layered hexagonal (held flat) AlN with Mg on 12.5% of the cation sites and Hf on 12.5% of the cation sites, with the dopants filling whole columns along c, stress-free, Al36Mg6Hf6N48 cell / r2SCAN+rVV10 / effective coordination number of Al: 4.4 / d_mean(Al), bond length: 1.952 Å / effective coordination number of Hf: 4.8 / d_mean(Hf), bond length: 2.076 Å / effective coordination number of Mg: 4.9 / d_mean(Mg), bond length: 2.087 Å
Mg-Ti co-doped h-BN-like AlN (8.33% Mg, 8.33% Ti of cation sites), constrained to be planar, clamped to the wurtzite phase's (0001) plane at +1% biaxial strain, one quasi-random Al40Mg4Ti4N48 cell / r2SCAN+rVV10 / effective coordination number of Al: 3.8 / d_mean(Al), bond length: 1.861 Å / effective coordination number of Mg: 4.2 / d_mean(Mg), bond length: 1.990 Å / effective coordination number of Ti: 4.2 / d_mean(Ti), bond length: 1.917 Å
antipolar Pbca phase of ZrO₂ with Al substituted on 12.5% of the cation sites and 3.12% of the O sites vacant for charge compensation, clamped to the polar phase's (001) plane at 0% biaxial strain, in its own lowest orientation, one quasi-random Zr28Al4O62 cell / r2SCAN+rVV10 / effective coordination number of Al: 5.0 / d_mean(Al), bond length: 1.900 Å / effective coordination number of Zr: 6.6 / d_mean(Zr), bond length: 2.141 Å / effective coordination number of O: 3.2 / d_mean(O), bond length: 2.102 Å
wurtzite-structure AlN containing 12.5 at.% strontium and 12.5 at.% hafnium relative to total cations, stress-free, one quasi-random Al36Sr6Hf6N48 cell / r2SCAN+rVV10 / effective coordination number of Al: 3.9 / d_mean(Al), bond length: 1.909 Å / effective coordination number of Hf: 4.0 / d_mean(Hf), bond length: 2.056 Å / effective coordination number of Sr: 4.1 / d_mean(Sr), bond length: 2.395 Å
layered hexagonal (held flat) Al0.75Sc0.25N with Ti on 8.33% of the cation sites and C on 8.33% of the anion sites, stress-free, one quasi-random Al32Sc12Ti4C4N44 cell / r2SCAN+rVV10 / effective coordination number of Al: 4.5 / d_mean(Al), bond length: 1.977 Å / effective coordination number of Ti: 4.7 / d_mean(Ti), bond length: 2.012 Å / effective coordination number of Sc: 4.9 / d_mean(Sc), bond length: 2.113 Å